{"compound": "Cu2WO5", "space_group": "C2/m, monoclinic", "system": "point defect S_{O} (4-fold site), 1 in 20", "method": "hybrid DFT (HSE06)", "remark": "doubtful", "calculated largest energy gap near the Fermi level [eV]": 2.387}
{"compound": "CsMg2Zn2As3", "space_group": "P-4m2, tetragonal", "system": "point defect K_{Cs}, 1 in 4", "method": "SOGGA11", "calculated largest energy gap near the Fermi level [eV]": 1.110, "calculated energy separation between the highest filled and lowest empty states [eV]": 1.110}
{"compound": "rocksalt magnesium selenide", "space_group": "Fm-3m, cubic", "system": "point defect Cr_{Mg}, 1 in 16", "method": "hybrid DFT (HSE06)", "remark": "doubtful: the run may have ended in a false, metastable or unconverged electronic or spin state", "calculated largest energy gap near the Fermi level [eV]": 1.244, "calculated energy separation between the highest filled and lowest empty states [eV]": 0.533, "expt.": "undoped MgSe (zinc blende, F-43m): band gap = 4.05 eV (300 K)"}
{"compound": "Ga6Al2As7Sb", "space_group": "Pmm2, orthorhombic", "system": "point defect V_{Al} (q = 0), 32-atom cell", "method": "hybrid DFT (HSE06)", "remark": "doubtful", "calculated largest energy gap near the Fermi level [eV]": 0.952, "cell spin magnetic moment [μB]": 0.500, "max. atomic spin moment ms [μB]": 0.099}